DFT results

DFT-LDA run on delafossite YCuO2 (R-3m), Cd substituting for Cu, 1 in 7 (remark: doubtful) finished: total magnetization of the cell = 0.472 μ_B, largest single-site spin moment (m_max) = 0.091 μ_B
PBEsol+D3 run on Ga3AlSe3S (P63mc), Ge substituting for Al, 1 in 6 (remark: doubtful) finished: total magnetization of the cell = 0.162 μ_B, largest single-site spin moment (m_max) = 0.021 μ_B
GAM run on CdNiC2O6 (R-3), platinum substitutional on nickel (Pt_Ni), 1-in-7 replacement finished: total magnetization of the cell = 12 μ_B, largest single-site spin moment (m_max) = 1.576 μ_B
AM05 run on CaV2O6 (C2/m), germanium substitutional on oxygen (Ge_O) (site 3 of 3), 1-in-18 replacement finished: total magnetization of the cell = 4 μ_B
SCAN+rVV10 run on ordered Ga0.875Al0.125As (Cm), neutral arsenic vacancy (V_As) (site 8 of 8), 48-site supercell (remark: doubtful) finished: total magnetization of the cell = 0.375 μ_B, largest single-site spin moment (m_max) = 0.048 μ_B
r²SCAN+D4 run on In3GaAl4N8 (Cm), neutral Al vacancy (site 3 of 4), 32-atom cell finished: total magnetization of the cell = 2.997 μ_B, largest single-site spin moment (m_max) = 0.587 μ_B
DFT-LDA run on Cs3K2AgSb2 (R-3m), cadmium substitutional on silver (Cd_Ag), 1-in-4 replacement (remark: doubtful) finished: total magnetization of the cell = 0.000 μ_B, largest single-site spin moment (m_max) = 0.000 μ_B
GGA-PBEsol run on SrAl4O7 (C2/c), K substituting for Sr, 1 in 4 finished: total magnetization of the cell = 1 μ_B, largest single-site spin moment (m_max) = 0.328 μ_B
SOGGA run on TiWNiCu (P4mm), Zr substituting for Ti, 12.5% Zr finished: total magnetization of the cell = 0.000 μ_B, largest single-site spin moment (m_max) = 0.000 μ_B
GGA-PBEsol run on M-type GdTaO4 (C2/c), sulfur substitutional on oxygen (S_O) (4-fold site), 1-in-16 replacement finished: total magnetization of the cell = 28 μ_B, largest single-site spin moment (m_max) = 6.875 μ_B
LDA+U run on UB2O6, neutral oxygen vacancy (V_O) (next to 1 U) in a sheet, 27-site supercell (remark: doubtful) finished: total magnetization of the cell = 2 μ_B
GGA-PBEsol run on Fe5Rh (P-3m1), neutral rhodium vacancy (V_Rh), 36-site supercell (remark: doubtful) finished: total magnetization of the cell = 79.59 μ_B
GGA-PBEsol run on BaH2O7Cl2 (C2/c), tellurium substitutional on chlorine (Te_Cl), 1-in-4 replacement finished: total magnetization of the cell = 1 μ_B, largest single-site spin moment (m_max) = 0.189 μ_B
optB88-vdW run on Mg3Zn4Se7 (R3m), arsenic substitutional on selenium (As_Se) (site 7 of 7), 1-in-21 replacement (remark: doubtful: the moment doesn't fit the electron count, so bands are partly filled on this k-mesh) finished: total magnetization of the cell = 0.842 μ_B, largest single-site spin moment (m_max) = 0.477 μ_B
HSE run on CrHfCN (P3m1), neutral Hf-on-Cr antisite (site 1 of 3), 48-atom cell finished: total magnetization of the cell = 31.3 μ_B, largest single-site spin moment (m_max) = 2.906 μ_B
r²SCAN run on CsK2CoO2 (I4/mmm), neutral native cesium interstitial (Cs_i), 30-site supercell (remark: doubtful) finished: total magnetization of the cell = 9.007 μ_B
GGA-PBEsol run on CdZnGeO4 (Cm), N substituting for O (site 4 of 8), 6.25% N finished: total magnetization of the cell = 1 μ_B, largest single-site spin moment (m_max) = 0.425 μ_B
r²SCAN run on Ti4RhCo (P4/mmm), neutral cobalt-on-titanium antisite (Co_Ti) (next to 4 Co, 1 Rh and 9 Ti), 24-site supercell (remark: doubtful) finished: total magnetization of the cell = 5.809 μ_B
r²SCAN run on Ca2NiN2 (I4/mmm), indium substitutional on nickel (In_Ni), 1-in-6 replacement (remark: doubtful: the moment doesn't fit the electron count, so bands are partly filled on this k-mesh) finished: total magnetization of the cell = 1.498 μ_B, largest single-site spin moment (m_max) = 1.131 μ_B
DFT-LDA run on In5Al3P3As5 (Pm), neutral arsenic vacancy (V_As) (site 4 of 5), 32-site supercell (remark: doubtful) finished: total magnetization of the cell = 0.061 μ_B, largest single-site spin moment (m_max) = 0.017 μ_B
r²SCAN run on CsRhSe2 (R3m), neutral Cu interstitial, 28-atom cell finished: total magnetization of the cell = 1.001 μ_B, largest single-site spin moment (m_max) = 0.141 μ_B
PBE0 run on LaScNiS3 (P2_1/m), neutral sulfur vacancy (V_S) (6-fold site), 24-site supercell finished: total magnetization of the cell = 0.000 μ_B, largest single-site spin moment (m_max) = 0.013 μ_B
GGA-PBEsol run on HMnOCl (Cmc2_1), aluminum substitutional on manganese (Al_Mn), 1-in-8 replacement (remark: doubtful: the moment doesn't fit the electron count, so bands are partly filled on this k-mesh) finished: total magnetization of the cell = 4.124 μ_B, largest single-site spin moment (m_max) = 4.194 μ_B
r²SCAN run on KBC4N4 (I4_1/a), neutral carbon vacancy (V_C), 40-site supercell finished: total magnetization of the cell = 2 μ_B, largest single-site spin moment (m_max) = 1.187 μ_B
r²SCAN+rVV10 run on beta-In2S3, mercury substitutional on indium (Hg_In) (site 2 of 3), 1-in-16 replacement (remark: doubtful) finished: total magnetization of the cell = 0.118 μ_B, largest single-site spin moment (m_max) = 0.127 μ_B
PBEsol+SOC run on delafossite AgGaO2 (R-3m), gold substitutional on gallium (Au_Ga), 1-in-7 replacement finished: total magnetization of the cell = 1.953 μ_B, largest single-site spin moment (m_max) = 0.773 μ_B, largest orbital moment magnitude on any atom = 0.272 μ_B
r²SCAN+rVV10 run on CuSiO3 (Pmma), germanium substitutional on copper (Ge_Cu), 1-in-6 replacement (remark: not the ground state) finished: total magnetization of the cell = 5 μ_B, largest single-site spin moment (m_max) = 0.733 μ_B
r²SCAN-L run on PtN2 (Pa-3), V substituting for Pt, 1 in 8 (remark: doubtful: the moment doesn't fit the electron count, so bands are partly filled on this k-mesh) finished: total magnetization of the cell = 1.281 μ_B, largest single-site spin moment (m_max) = 1.449 μ_B
r²SCAN run on La2HfO5 (C2/c), Cl substituting for O (site 1 of 3), 10% Cl finished: total magnetization of the cell = 1 μ_B, largest single-site spin moment (m_max) = 0.077 μ_B
r²SCAN run on BaGa4O7 (C2/c), nitrogen substitutional on oxygen (N_O) (site 3 of 4), 1-in-14 replacement finished: total magnetization of the cell = 1 μ_B, largest single-site spin moment (m_max) = 0.687 μ_B
HSE run on Ba2RuSnO6 (Fm-3m), neutral native tin interstitial (Sn_i), 30-site supercell finished: total magnetization of the cell = 4 μ_B, largest single-site spin moment (m_max) = 1.223 μ_B
r²SCAN+rVV10 run on VFe2Pt9 (P4/mmm), neutral vanadium-on-platinum antisite (site 1 of 4), 48-site supercell (remark: doubtful) finished: total magnetization of the cell = 45.67 μ_B